Calculated properties

crystal & symmetry & functional & result \\
\hline
Zn$_{3}$Co$_{3}$(AsO$_{4}$)$_{4}$ & P2$_{1}$/c & r²SCAN+U & As–O nearest-neighbor distance 1.65 Å; Zn–O nearest-neighbor distance 1.88 Å; Co–O nearest-neighbor distance 1.99 Å \\
brannerite-type MgV$_{2}$O$_{6}$ & - & r²SCAN+rVV10 & G-modulus 30.6 GPa; E-modulus 75.2 GPa; Poisson ratio (ν) 0.23; density 3.33 g/cm3; bulk modulus of elasticity 28.0 GPa; elastic anisotropy index Aᵁ 6.0 \\
PbCdGe$_{2}$Cl$_{8}$ & P-1 & HSE & calculated minimum vertical gap between the valence and conduction bands 3.92 eV; calculated band gap in the presence of spin-orbit coupling 3.64 eV; calculated E$_{g}$^dir (with SOC) 3.73 eV \\
Y$_{4}$MgMn$_{3}$O$_{12}$ & P-1 & r²SCAN+U & μ$_{0M}$ 0.58 T \\
TiPd$_{12}$Sb$_{3}$ & P4/mmm & r²SCAN & interband ε$_{2}$ averaged over 800–2500 nm 39 \\
V$_{4}$WMn$_{5}$ & P4/mmm & r²SCAN & E$_{form}$ -0.12 eV/atom \\
Tl2RuCl6 & I4/mmm & r²SCAN+rVV10 & largest sphere-integrated spin magnetisation 1.28 Bohr magnetons \\
Cd(NH$_{3}$)$_{2}$Br$_{2}$ & C2/m & r²SCAN+rVV10 & N–H nearest-neighbor distance 1.02 Å; Cd–N nearest-neighbor distance 2.26 Å; H–Br nearest-neighbor distance 2.62 Å \\
C$_{16}$H$_{22}$N$_{8}$NiO$_{10}$ & P-1 & r²SCAN+rVV10 & conduction-band effective mass at 12° from the a axis 3.7 m₀; electron effective mass along an axis tilted 13 degrees from [01−1] 18 m₀; electron effective mass along an axis tilted 20 degrees from [111] 26 m₀ \\
RhPdPtSn & Pmmm & r²SCAN & CIE 1976 lightness 82; CIELAB a* 0.00; CIE 1976 b* coordinate 2; chroma in the CIE L*a*b* colour space 2 \\
LaCeAsO$_{2}$ & I4mm & r²SCAN & electron effective mass m* 13.00 m₀ \\
SnBr$_{2}$ & Pnma & r²SCAN+rVV10 & electric field gradient V$_{zz}$ at Sn -6.71 ×10²¹ V/m²; electric field gradient asymmetry η at the tin nucleus 0.34 \\
Sb(SH)S & Pnma & r²SCAN+rVV10 & magnitude of the H quadrupole coupling constant 0.144 MHz; highest H NQR frequency 0.109 MHz \\
CrNiIr$_{6}$ & P4/mmm & r²SCAN & Curie point 716 K; MFA critical temperature T$_{c}$ 903 K; Curie–Weiss θ 903 K; magnon bandwidth 372 meV \\
Y$_{2}$PtGe$_{6}$ & Amm2 & r²SCAN & unscreened Drude plasma energy 4.08 eV; lowest bare plasma energy over all polarisations 2.39 eV; ħω of the lowest plasmon 15.92 eV; −ε′/ε″ (633 nm) 0.05; opaque-surface solar absorptance α$_{sol}$ 39 %; daylight transmittance of a 10 nm film 23 % \\
Rb$_{2}$VOF$_{5}$ & I4mm & r²SCAN & E above hull 0.0 meV atom⁻¹; atomization energy per atom 4.55 eV/atom; density 3.56 g/cm3 \\
CaEu$_{4}$F$_{10}$ & Immm & r²SCAN & average Ca Bader charge 1.71 e; average Eu Bader charge 1.70 e; average F Bader charge -0.85 e \\
Hf$_{2}$Co$_{3}$Ir & R-3m & r²SCAN & mean Co spin moment together with the spin it induces in its surroundings 1.35 Bohr magnetons \\
Ti$_{3}$Mn$_{4}$Ge$_{4}$ & Immm & r²SCAN & ω$_{p}$ 2.30 eV; √⟨v_F²⟩ 2.41 ×10⁵ m/s; bulk resistivity × electron mean free path 24.4 ×10⁻¹⁶ Ω m²; lowest free-carrier plasma energy 1.61 eV; maximum plasma energy ħω_p 2.88 eV; ρλ along the most favorable axis 16.4 ×10⁻¹⁶ Ω m² \\
La$_{2}$Ir$_{3}$CuP$_{4}$ & P-4m2 & r²SCAN & K$_{0}$ 162 GPa \\
CrTeSe & P2$_{1}$/m & r²SCAN+rVV10 & G-modulus 16.3 GPa; E-modulus 43.2 GPa; Poisson ratio (ν) 0.33; density 6.17 g/cm3; bulk modulus of elasticity 38.9 GPa; elastic anisotropy index Aᵁ 1.8 \\
C$_{8}$H$_{17}$BrN$_{2}$ & P2$_{1}$ & r²SCAN+rVV10 & single-crystal elastic constant C44 6.8 GPa; single-crystal elastic constant C55 5.0 GPa; single-crystal elastic constant C66 4.6 GPa; single-crystal elastic constant C15 -0.5 GPa; single-crystal elastic constant C25 0.8 GPa; single-crystal elastic constant C35 -0.1 GPa \\
C12H12N2O8S & P-1 & HSE & calculated electronic band gap 4.17 eV \\
CoPtP & P4/nmm & r²SCAN & reflectance at a wavelength of 450 nm 38 %; reflectance at a wavelength of 550 nm 43 %; reflectance at a wavelength of 633 nm 46 %; reflectance at a wavelength of 650 nm 47 % \\